Q: What does hybrid DFT (HSE06) give for KTlGaAlSe4 (space group I222)?
A: The formation energy is -0.95 eV atom⁻¹.

Task: estimate the r2SCAN+D4 result for monoclinic Mo$_{6}$HfS$_{14}$I$_{4}$Br$_{2}$Cl$_{6}$ (space group No. 5).
Answer: G-modulus 9 GPa and Young's modulus of elasticity 23 GPa

Q: What does DFT (r2SCAN) give for Rb2CaF4 (space group I4/mmm)?
A: The magnetic moment is 0.00 μ_B/atom.

Q: What does a fit to the RPA's screening (on r2SCAN's bands) give for orthorhombic MgIn$_{2}$Se$_{4}$ (magnesium indium selenide) (space group No. 74)?
A: The range-separation parameter is 1.20 Å⁻¹.

Task: estimate the DFT (r2SCAN) result for Cu in dilute solid solution in hexagonal Re$_{5}$B$_{6}$ (space group No. 194).
Answer: dilute heat of solution of Cu 2.35 eV, copper solution energy E$_{sol}$ at saturation 2.35 eV and Cu-induced volume change per dopant atom -1.3 Å³

Task: estimate the r2SCAN+rVV10 result for tetragonal Ba$_{5}$Sb$_{2}$O$_{2}$ (space group No. 123).
Answer: formation energy -2.00 eV atom⁻¹

Q: What does DFT (r2SCAN) give for rhombohedral Mo$_{3}$Rh$_{2}$O$_{12}$ (space group No. 148)?
A: The volume is 16.8 Å³/atom.

Task: estimate the HSE06+D3 result for zinc-blende beryllium sulfide.
Answer: volume 13.8 Å³/atom

Q: What does DFT (r2SCAN) give for tetragonal MgSc$_{2}$C (space group No. 129)?
A: The magnetic moment is 0.00 μ_B/atom.

Q: What does DFT (r2SCAN) give for triclinic Al$_{3}$BeZn$_{5}$LiAs$_{2}$S$_{8}$ (space group No. 1)?
A: The density is 3.50 g/cm^3, the energy above the convex hull of competing phases is 37 meV atom⁻¹ and the E$_{coh}$ is 3.64 eV atom⁻¹.

Q: What does G0W0@r2SCAN (with r2SCAN's spin-orbit coupling added) give for cubic Sr$_{8}$O$_{7}$ (space group No. 225)?
A: The computed lowest direct G₀W₀ quasiparticle gap including SOC is 2.44 eV and the computed difference between the direct and fundamental band gaps (G0W0+SOC) is 0.65 eV.

Q: What does DFT-PBEsol give for tetragonal Ga$_{2}$Ni$_{2}$YCa (space group No. 99)?
A: The density is 5.69 g/cm^3, the energy above the convex hull of competing phases is 60 meV atom⁻¹ and the density of states at the Fermi energy is 0.87 per eV per atom.